Calculated properties

| compound | symmetry | system | method | remark | result |
|---|---|---|---|---|---|
| ZB ZnS(110) at a coverage of 1 H₂S per top-layer Zn (2/3 as H₂S*, 1/3 as SH* + H*) | - | band of the bend of SH bonded to Si and Zn (mixed with the rock of CH3 bonded to Si; the higher in wavenumber of 2 such; one mode per cell) at the reacting site after the step S-H* + SiMe3(NMe2) → S-SiMe3* + HNMe2, 1.2 nm² supercell | r2SCAN+rVV10 | the product may have lower forms | wave number (harmonic) 661 cm^-1; vibrational wavenumber in the harmonic approximation with hydrogen exchanged for deuterium 488 cm^-1 |
| ordered Ga₀.₅Al₀.₅Sb | P4̄m2, #115 | Pb at the Al position (Pb_{Al}), alloy with ordered site occupancies | DD-RSH-CAM | this method missed its lab check on levels | zero-phonon line energy E_ZPL for capture of a hole by the defect with charge 0 1.00 eV; lattice relaxation energy for hole capture by the 0 charge state 0.12 eV; average phonon energy for hole capture in charge state 0 21 meV; lower bound on the HR factor for hole capture at charge 0 5.8; classical hole capture barrier (q = 0) 1.54 eV; peak emission energy E_em for hole capture at charge 0 (if radiative) 0.87 eV |
| amorphous HfO₂ layer between (001)-oriented TiN electrodes | - | N atom (bonded to 3 Hf at 2.03 to 2.15 Å and 1 Ti at 2.14 Å; 0.1 Å from the defect's centre; 2.1 Å into the amorphous HfO2 from the electrode's outer plane) at an O vacancy (2.2 Å into the amorphous HfO2 from the electrode's outer plane) in a stack | LAK ΔSCF on r2SCAN geometries | atoms' shifts narrowly missed their lab check; one small model of the interface; the stack has a lower, rebuilt form; includes a wider rearrangement of the stack; atoms move off their sites | N 1s XPS peak position in binding energy (E_F = 0, calibrated to one measured peak) 396.75 eV; N 1s core-level shift relative to the mean binding energy inside the defect-free electrode -0.31 eV |
| beta-gallium(III) oxide | - | K at the Ga position (K_{Ga}), charge -1, spin 1/2, on the Ga site with 6 O at a mean 2.00 Å, about C1 symmetry, nucleus: O with 3 Ga at 1.85 to 1.97 Å, 2.5 Å from the atom with the most spin | hybrid DFT (HSE06) | this charge is never the stable one | smallest-magnitude principal value of the ¹⁷O hyperfine tensor -12.5 MHz; principal component of A(¹⁷O) with the second-largest magnitude -12.8 MHz; ¹⁷O principal hyperfine coupling constant (largest in magnitude) -75.1 MHz; core correction A_1c to the ¹⁷O Fermi-contact hyperfine coupling 17.5 MHz |